- hexagonal Ca3MoN3 (P63/m): r2SCAN meta-GGA Mo 4d orbital occupancy per atom 4.4, DOS-weighted average of E − E_F over occupied Mo 4d states -4.51 eV, N 2p orbital occupancy per atom 4.4, DOS-weighted average of E − E_F over occupied N 2p states -4.27 eV
- Rb2NiTiS4 (P-1): HSE06 hybrid DFT computed band-gap energy 2.54 eV
- tetragonal ScHfRuGa (P4mm): r2SCAN meta-GGA N(E_F) 0.29 per eV per atom
- monoclinic Ti3GaC (P2/m): r2SCAN meta-GGA average volume of titanium atoms by Bader partitioning 11.7 Å³, average volume of gallium atoms by Bader partitioning 23.8 Å³, average volume of carbon atoms by Bader partitioning 13.2 Å³